Relaxed structures from a DFT study of interstitial Cu at the Sb core of the 90° Shockley partial in GaSb (F-43m)

They can include metastable forms and reference structures, such as a clean host or a free molecule. Learned potentials proposed many of the starting structures, and made any amorphous part.

The defect in the dipole's cell (CuGa288Sb288, charge -3), relaxed in r2SCAN:
577
Lattice="21.2393 -21.3152 0.0118 23.7565 21.3152 -0.032 0 0 17.3492" pbc="T T T"
Sb 22.123 -18.206 0.034
Ga 24.594 -17.305 0.029
Sb 16.969 -14.649 0.02
Sb 24.486 -14.65 0.021
Ga 19.476 -13.755 0.026
Ga 26.95 -13.715 0.012
Sb 11.878 -11.119 0.025
Sb 19.441 -11.091 0.02
Sb 26.91 -11.078 0.008
Ga 21.95 -10.205 0.017
Sb 29.4 -7.578 -0.003
Sb 21.981 -7.547 0.018
Ga 24.488 -6.65 0.012
Ga 31.889 -6.742 0.011
Ga 9.305 -6.622 0.024
Ga 16.978 -6.649 0.012
Sb 31.899 -4.122 -0.012
Sb 9.216 -3.955 0.03
Sb 17.099 -3.987 0.007
Sb 24.602 -3.995 0.017
Ga 34.374 -3.298 0.002
Ga 4.16 -3.1 0.032
Ga 19.651 -3.11 0.015
Ga 27.112 -3.092 0
Sb 20.004 -0.462 0.017
Sb 41.426 -0.46 -0.007
Sb 27.416 -0.447 -0.009
Ga 38.919 0.425 -0.01
Ga 22.524 0.452 0.015
Sb 38.338 3.048 -0.003
Sb 8.27 3.118 -0.004
Sb 22.851 3.102 0.01
Sb 15.514 3.241 0.008
Ga 25.382 3.998 0.009
Ga 40.834 4.002 0.004
Ga 17.993 4.06 0.008
Sb 18.066 6.692 0.001
Sb 25.501 6.661 0.005
Ga 28.026 7.542 0.008
Ga 35.62 7.489 -0.006
Ga 20.552 7.57 0.001
Sb 20.577 10.215 0
Sb 28.063 10.209 0.003
Ga 15.617 11.052 -0.007
Ga 23.065 11.111 -0.003
Ga 30.581 11.095 0.003
Sb 15.597 13.68 -0.005
Sb 23.031 13.765 -0.003
Sb 30.557 13.766 -0.002
Ga 18.063 14.59 -0.021
Ga 25.522 14.658 -0.003
Sb 25.424 17.314 -0.003
Ga 20.428 18.19 -0.011
Sb 3.817 -0.441 0.127
Ga 8.607 0.438 0.091
Ga 1.288 0.457 0.074
Ga 14.937 0.683 0.355
Ga 12.654 0.675 1.356
Sb 13.226 -3.862 2.014
Sb 11.874 3.167 2.034
Sb 30.632 -11.074 2.149
Ga 13.171 -6.553 2.103
Ga 7.033 4.068 2.135
Ga 14.285 4.16 2.139
Ga 9.42 7.614 2.105
Sb 18.384 -18.202 2.201
Ga 20.87 -17.298 2.202
Sb 20.751 -14.643 2.192
Sb 28.194 -14.607 2.164
Ga 15.645 -13.818 2.191
Ga 23.242 -13.752 2.187
Sb 15.645 -11.123 2.18
Sb 23.2 -11.097 2.183
Ga 10.621 -10.173 2.193
Ga 18.168 -10.215 2.191
Ga 25.688 -10.193 2.182
Ga 33.131 -10.244 2.165
Sb 33.12 -7.62 2.171
Sb 10.635 -7.472 2.186
Sb 18.207 -7.54 2.198
Sb 25.712 -7.544 2.181
Ga 35.604 -6.766 2.174
Ga 20.736 -6.659 2.19
Ga 28.206 -6.655 2.168
Sb 35.604 -4.145 2.175
Sb 5.465 -3.965 2.209
Sb 20.859 -3.996 2.199
Sb 28.299 -4.005 2.174
Ga 30.813 -3.159 2.175
Ga 38.074 -3.244 2.178
Ga 23.389 -3.093 2.188
Ga 7.97 -3.017 2.244
Ga 15.853 -3.046 2.154
Sb 37.941 -0.621 2.184
Sb 30.884 -0.49 2.176
Sb 23.699 -0.442 2.205
Cu 35.53 -0.367 2.175
Ga 18.892 0.444 2.212
Ga 26.251 0.455 2.188
Ga 33.295 0.51 2.17
Ga 42.561 0.464 2.182
Sb 34.242 3.022 2.17
Sb 4.6 3.108 2.188
Sb 19.145 3.099 2.177
Sb 26.626 3.102 2.176
Ga 36.937 3.795 2.17
Ga 21.643 4.001 2.181
Ga 29.206 3.952 2.174
Sb 36.877 6.526 2.163
Sb 29.29 6.632 2.169
Sb 21.762 6.659 2.172
Sb 14.351 6.77 2.168
Ga 31.838 7.49 2.167
Ga 16.848 7.571 2.169
Ga 24.265 7.559 2.172
Sb 16.857 10.201 2.165
Sb 24.307 10.22 2.169
Sb 31.867 10.191 2.163
Ga 19.335 11.096 2.167
Ga 26.812 11.117 2.169
Sb 19.298 13.739 2.166
Sb 26.792 13.78 2.17
Ga 21.771 14.642 2.165
Ga 29.3 14.684 2.171
Sb 21.667 17.293 2.165
Ga 24.135 18.196 2.164
Sb 23.821 20.857 2.184
Sb 16.401 -0.429 2.252
Ga 5.109 0.466 2.28
Sb 7.696 -0.351 2.435
Sb 12.666 -0.376 3.882
Ga 12.079 -2.973 4.236
Ga 10.671 4.123 4.233
Ga 26.961 -13.748 4.347
Sb 26.915 -11.101 4.345
Ga 14.388 -10.17 4.337
Ga 29.397 -10.214 4.325
Sb 29.397 -7.581 4.336
Sb 14.407 -7.473 4.312
Ga 31.888 -6.747 4.334
Ga 24.491 -6.648 4.349
Sb 24.611 -3.995 4.349
Ga 34.37 -3.3 4.347
Sb 38.337 3.045 4.345
Sb 15.431 3.107 4.284
Sb 22.859 3.103 4.348
Sb 8.207 3.236 4.338
Ga 17.922 3.982 4.338
Ga 25.391 4.005 4.343
Ga 40.833 3.995 4.331
Sb 18.038 6.635 4.332
Sb 25.513 6.671 4.336
Sb 10.658 6.75 4.256
Ga 20.526 7.538 4.339
Ga 35.622 7.488 4.332
Ga 13.131 7.616 4.337
Ga 28.04 7.56 4.33
Sb 13.123 10.236 4.336
Sb 20.561 10.192 4.335
Sb 28.088 10.234 4.331
Ga 15.621 11.063 4.333
Ga 23.05 11.095 4.338
Ga 30.612 11.141 4.325
Sb 15.601 13.689 4.332
Sb 23.016 13.752 4.337
Sb 30.623 13.831 4.328
Ga 25.506 14.646 4.336
Sb 25.397 17.302 4.338
Ga 20.435 18.194 4.344
Sb 22.128 -18.201 4.373
Ga 24.602 -17.298 4.368
Sb 16.972 -14.658 4.357
Sb 24.485 -14.647 4.357
Ga 19.479 -13.762 4.359
Sb 11.879 -11.121 4.354
Sb 19.445 -11.1 4.354
Ga 21.952 -10.211 4.352
Sb 21.988 -7.553 4.352
Ga 16.951 -6.612 4.364
Ga 9.39 -6.504 4.364
Sb 31.897 -4.126 4.362
Sb 39.239 -4.084 4.381
Sb 17.038 -3.938 4.376
Sb 9.418 -3.791 4.37
Ga 4.124 -3.111 4.366
Ga 19.611 -3.089 4.364
Ga 27.119 -3.093 4.352
Sb 34.378 -0.68 4.374
Sb 3.773 -0.451 4.376
Sb 41.434 -0.456 4.379
Sb 19.954 -0.44 4.443
Sb 27.424 -0.448 4.375
Ga 15.149 0.434 4.402
Ga 38.924 0.422 4.378
Ga 1.259 0.46 4.373
Ga 22.494 0.454 4.389
Sb 30.418 3.036 4.37
Ga 33.024 3.878 4.385
Sb 33.083 6.581 4.362
Ga 18.068 14.595 4.353
Ga 29.976 0.373 4.514
Ga 8.805 0.672 4.707
Ga 11.083 0.664 5.709
Sb 11.821 3.155 6.381
Ga 9.429 7.593 6.445
Sb 18.365 -18.208 6.548
Ga 20.856 -17.306 6.543
Sb 20.743 -14.647 6.533
Sb 28.19 -14.601 6.53
Ga 15.691 -13.76 6.522
Ga 23.237 -13.757 6.528
Sb 15.668 -11.085 6.504
Sb 23.196 -11.099 6.523
Sb 30.634 -11.087 6.488
Ga 10.623 -10.179 6.523
Ga 18.188 -10.203 6.52
Ga 25.685 -10.194 6.511
Ga 33.12 -10.224 6.511
Sb 33.108 -7.603 6.513
Sb 10.634 -7.479 6.529
Sb 18.225 -7.539 6.515
Sb 25.713 -7.544 6.517
Ga 35.602 -6.785 6.512
Ga 20.749 -6.658 6.519
Ga 28.209 -6.653 6.508
Ga 13.167 -6.558 6.502
Sb 35.568 -4.165 6.52
Sb 5.438 -4.002 6.521
Sb 20.872 -4.002 6.516
Sb 28.303 -4.01 6.517
Sb 13.214 -3.865 6.492
Ga 23.4 -3.099 6.519
Ga 30.773 -3.058 6.509
Ga 37.963 -3.139 6.505
Ga 7.931 -3.047 6.518
Sb 23.718 -0.45 6.533
Sb 31.428 -0.515 6.525
Sb 37.697 -0.481 6.501
Ga 26.226 0.464 6.528
Sb 34.478 3.048 6.526
Sb 4.598 3.12 6.527
Sb 19.118 3.09 6.515
Sb 26.612 3.111 6.515
Ga 14.305 4.019 6.47
Ga 21.631 3.987 6.511
Ga 29.175 3.995 6.513
Ga 37.018 3.952 6.518
Ga 7.042 4.079 6.533
Sb 21.756 6.649 6.508
Sb 36.94 6.631 6.502
Sb 14.33 6.668 6.487
Sb 29.275 6.664 6.506
Ga 16.821 7.528 6.495
Ga 24.262 7.546 6.506
Ga 31.813 7.54 6.504
Sb 16.85 10.165 6.493
Sb 24.303 10.207 6.503
Sb 31.857 10.223 6.5
Ga 19.33 11.069 6.508
Ga 26.809 11.097 6.501
Sb 19.304 13.714 6.514
Sb 26.78 13.759 6.5
Ga 21.772 14.644 6.509
Ga 29.285 14.654 6.493
Sb 21.676 17.298 6.517
Ga 24.145 18.206 6.517
Sb 23.87 20.873 6.548
Ga 15.804 -3.005 6.568
Sb 7.352 -0.43 6.624
Ga 4.875 0.458 6.578
Ga 18.656 0.451 6.604
Ga 35.141 0.45 6.598
Ga 42.577 0.459 6.566
Sb 16.055 -0.344 6.754
Sb 11.08 -0.406 8.213
Sb 14.441 -7.522 8.649
Ga 11.713 -3.002 8.562
Ga 29.988 0.38 8.556
Ga 10.685 4.103 8.569
Sb 10.647 6.729 8.614
Sb 22.128 -18.205 8.713
Ga 24.598 -17.302 8.705
Sb 16.962 -14.655 8.699
Sb 24.49 -14.646 8.696
Ga 19.47 -13.759 8.702
Ga 26.953 -13.709 8.687
Sb 11.877 -11.113 8.698
Sb 19.439 -11.093 8.696
Sb 26.916 -11.07 8.683
Ga 14.398 -10.203 8.676
Ga 21.949 -10.206 8.692
Ga 29.405 -10.198 8.657
Sb 29.416 -7.561 8.673
Sb 21.981 -7.547 8.694
Ga 31.906 -6.707 8.685
Ga 9.306 -6.622 8.697
Ga 16.977 -6.648 8.686
Ga 24.489 -6.649 8.689
Sb 31.919 -4.077 8.665
Sb 39.201 -4.055 8.667
Sb 9.218 -3.956 8.703
Sb 17.098 -3.986 8.682
Sb 24.605 -3.994 8.695
Ga 34.406 -3.283 8.707
Ga 4.163 -3.102 8.709
Ga 19.65 -3.109 8.69
Ga 27.114 -3.088 8.681
Sb 20 -0.461 8.692
Sb 41.333 -0.462 8.713
Sb 27.429 -0.444 8.68
Ga 22.518 0.453 8.691
Sb 30.423 3.045 8.657
Sb 38.321 3.035 8.691
Sb 8.27 3.117 8.671
Sb 22.85 3.102 8.685
Sb 15.513 3.24 8.681
Ga 33.026 3.893 8.653
Ga 25.381 4 8.685
Ga 40.818 3.992 8.687
Ga 17.992 4.061 8.681
Sb 33.081 6.593 8.651
Sb 18.065 6.693 8.672
Sb 25.501 6.662 8.679
Ga 28.026 7.543 8.682
Ga 35.618 7.498 8.668
Ga 13.13 7.582 8.651
Ga 20.551 7.567 8.677
Sb 13.121 10.209 8.656
Sb 20.578 10.213 8.679
Sb 28.064 10.209 8.676
Ga 15.622 11.033 8.659
Ga 23.066 11.109 8.673
Ga 30.581 11.097 8.675
Sb 15.602 13.655 8.657
Sb 23.033 13.762 8.675
Sb 30.558 13.768 8.67
Ga 18.049 14.616 8.664
Ga 25.524 14.655 8.674
Sb 25.428 17.311 8.678
Ga 20.408 18.198 8.677
Sb 3.826 -0.442 8.808
Ga 8.612 0.437 8.764
Ga 38.771 0.371 8.756
Ga 1.301 0.458 8.765
Sb 34.807 -0.692 8.921
Ga 14.937 0.682 9.029
Ga 12.654 0.674 10.03
Sb 13.225 -3.861 10.688
Sb 11.874 3.165 10.709
Sb 28.191 -14.61 10.839
Sb 30.624 -11.083 10.824
Ga 33.118 -10.257 10.839
Sb 33.102 -7.636 10.846
Ga 35.602 -6.865 10.849
Ga 13.171 -6.551 10.778
Ga 28.217 -6.643 10.843
Sb 35.578 -4.267 10.848
Sb 28.315 -3.992 10.849
Ga 30.823 -3.115 10.85
Ga 15.852 -3.045 10.829
Ga 33.476 0.443 10.845
Sb 34.253 3.01 10.845
Ga 36.919 3.826 10.845
Ga 29.204 3.958 10.848
Ga 7.034 4.066 10.81
Ga 14.285 4.158 10.814
Sb 36.875 6.546 10.838
Sb 29.289 6.638 10.844
Sb 21.763 6.656 10.846
Sb 14.352 6.767 10.842
Ga 31.835 7.503 10.842
Ga 9.416 7.607 10.779
Ga 16.85 7.566 10.844
Ga 24.264 7.559 10.847
Sb 16.858 10.195 10.84
Sb 24.308 10.219 10.844
Sb 31.865 10.199 10.838
Ga 19.331 11.1 10.842
Ga 26.814 11.114 10.844
Sb 19.29 13.746 10.84
Sb 26.796 13.777 10.845
Ga 21.767 14.641 10.84
Ga 29.303 14.683 10.845
Sb 21.66 17.291 10.839
Ga 24.129 18.195 10.839
Sb 18.384 -18.205 10.875
Ga 20.868 -17.296 10.877
Sb 20.75 -14.641 10.866
Ga 15.643 -13.81 10.866
Ga 23.242 -13.75 10.861
Sb 15.646 -11.117 10.855
Sb 23.203 -11.094 10.857
Ga 10.621 -10.17 10.867
Ga 18.168 -10.213 10.866
Ga 25.692 -10.187 10.856
Sb 10.635 -7.47 10.86
Sb 18.207 -7.538 10.873
Sb 25.721 -7.538 10.855
Ga 20.735 -6.658 10.865
Sb 5.471 -3.967 10.883
Sb 20.858 -3.996 10.874
Ga 37.971 -3.219 10.852
Ga 23.386 -3.092 10.863
Ga 7.975 -3.018 10.919
Sb 37.43 -0.625 10.861
Sb 31.003 -0.456 10.852
Sb 16.399 -0.429 10.927
Sb 23.693 -0.442 10.88
Ga 18.888 0.447 10.887
Ga 26.242 0.457 10.862
Ga 42.543 0.457 10.857
Sb 4.602 3.106 10.862
Sb 19.143 3.102 10.851
Sb 26.625 3.105 10.85
Ga 21.641 4 10.855
Sb 23.809 20.856 10.858
Ga 5.124 0.466 10.954
Sb 7.707 -0.351 11.109
Sb 12.665 -0.376 12.559
Sb 34.809 -0.692 12.771
Ga 12.08 -2.972 12.912
Ga 10.672 4.121 12.909
Sb 10.658 6.748 12.93
Sb 22.132 -18.2 13.043
Ga 24.606 -17.295 13.041
Sb 16.966 -14.665 13.028
Sb 24.488 -14.643 13.03
Ga 19.473 -13.766 13.032
Ga 26.965 -13.742 13.022
Sb 11.878 -11.114 13.031
Sb 19.444 -11.103 13.028
Sb 26.922 -11.092 13.019
Ga 14.388 -10.166 13.012
Ga 21.951 -10.212 13.025
Ga 29.404 -10.201 12.999
Sb 21.989 -7.553 13.025
Sb 29.415 -7.563 13.01
Sb 14.407 -7.47 12.987
Ga 31.906 -6.71 13.009
Ga 16.951 -6.611 13.039
Ga 24.492 -6.647 13.021
Ga 9.392 -6.504 13.04
Sb 31.919 -4.079 13.034
Sb 39.207 -4.051 13.036
Sb 24.613 -3.994 13.021
Sb 9.419 -3.792 13.047
Ga 34.407 -3.286 12.99
Ga 4.127 -3.113 13.037
Ga 19.609 -3.088 13.038
Ga 27.121 -3.089 13.021
Sb 3.782 -0.452 13.043
Sb 41.346 -0.458 13.01
Sb 27.437 -0.445 13.035
Ga 38.782 0.366 12.958
Ga 1.273 0.461 13.03
Sb 30.424 3.045 13.039
Sb 38.321 3.031 13
Sb 15.431 3.107 12.96
Sb 22.857 3.103 13.022
Sb 8.208 3.235 13.013
Ga 33.027 3.892 13.037
Ga 17.921 3.983 13.014
Ga 25.389 4.006 13.016
Ga 40.818 3.985 12.998
Sb 18.037 6.636 13.01
Sb 33.082 6.591 13.031
Sb 25.512 6.672 13.012
Ga 20.526 7.536 13.012
Ga 35.621 7.497 13.008
Ga 13.131 7.613 13.011
Ga 28.039 7.561 13.006
Sb 13.123 10.232 13.008
Sb 20.562 10.189 13.005
Sb 28.089 10.235 13.007
Ga 15.626 11.044 13.016
Ga 23.05 11.093 13.011
Ga 30.612 11.143 13.001
Sb 15.606 13.664 13.018
Sb 23.018 13.749 13.008
Sb 30.624 13.832 13.005
Ga 18.055 14.621 13.016
Ga 25.507 14.643 13.008
Sb 25.401 17.299 13.006
Ga 20.416 18.202 13.006
Sb 17.037 -3.937 13.051
Sb 19.949 -0.439 13.117
Ga 15.149 0.434 13.078
Ga 29.992 0.381 13.149
Ga 22.487 0.455 13.062
Ga 8.808 0.672 13.383
Ga 11.084 0.664 14.388
Ga 35.15 0.452 15.096
Sb 11.821 3.155 15.057
Ga 14.305 4.02 15.146
Ga 9.429 7.594 15.118
Sb 18.365 -18.208 15.206
Ga 20.856 -17.306 15.21
Sb 20.743 -14.647 15.205
Sb 28.19 -14.601 15.204
Ga 15.691 -13.76 15.192
Ga 23.237 -13.757 15.201
Sb 15.668 -11.084 15.177
Sb 23.196 -11.099 15.197
Sb 30.634 -11.087 15.162
Ga 10.623 -10.179 15.201
Ga 18.188 -10.203 15.193
Ga 25.685 -10.194 15.185
Ga 33.12 -10.224 15.181
Sb 33.108 -7.602 15.184
Sb 10.634 -7.479 15.206
Sb 18.225 -7.539 15.188
Sb 25.713 -7.544 15.189
Ga 35.602 -6.785 15.187
Ga 20.749 -6.658 15.191
Ga 28.209 -6.653 15.179
Ga 13.167 -6.558 15.178
Sb 35.569 -4.165 15.179
Sb 5.438 -4.002 15.195
Sb 20.871 -4.002 15.188
Sb 28.303 -4.01 15.186
Sb 13.214 -3.864 15.168
Ga 23.4 -3.099 15.19
Ga 30.773 -3.058 15.191
Ga 37.964 -3.139 15.197
Ga 7.93 -3.047 15.193
Ga 15.804 -3.005 15.244
Sb 23.718 -0.45 15.202
Sb 31.428 -0.515 15.18
Sb 37.703 -0.481 15.212
Ga 4.875 0.458 15.249
Ga 26.225 0.464 15.182
Ga 42.58 0.459 15.165
Sb 34.479 3.047 15.165
Sb 4.598 3.12 15.201
Sb 19.118 3.091 15.191
Sb 26.612 3.112 15.187
Ga 21.631 3.987 15.186
Ga 29.175 3.995 15.182
Ga 37.019 3.952 15.17
Ga 7.042 4.079 15.207
Sb 21.756 6.649 15.182
Sb 36.941 6.631 15.175
Sb 14.33 6.669 15.163
Sb 29.275 6.664 15.181
Ga 16.821 7.528 15.176
Ga 24.262 7.546 15.181
Ga 31.813 7.54 15.175
Sb 16.85 10.166 15.18
Sb 24.303 10.207 15.178
Sb 31.857 10.223 15.176
Ga 19.33 11.069 15.174
Ga 26.809 11.097 15.177
Sb 19.304 13.713 15.167
Sb 26.78 13.759 15.175
Ga 21.772 14.643 15.176
Ga 29.285 14.654 15.169
Sb 21.677 17.298 15.17
Ga 24.146 18.206 15.177
Sb 23.872 20.873 15.189
Sb 7.351 -0.43 15.299
Ga 18.656 0.451 15.28
Sb 16.055 -0.344 15.43
Sb 11.077 -0.406 16.891
Ga 11.712 -3.002 17.238
Ga 29.971 0.372 17.19
Ga 10.685 4.104 17.244
Ga 29.398 -10.21 17.331
Sb 14.441 -7.525 17.324
Sb 39.234 -4.089 17.323
Sb 34.389 -0.679 17.321
Sb 30.418 3.036 17.326
Ga 33.023 3.878 17.305
Sb 33.082 6.583 17.319
Sb 10.648 6.732 17.288
Ga 13.13 7.585 17.325
Sb 13.122 10.213 17.328
Ga 14.398 -10.207 17.351
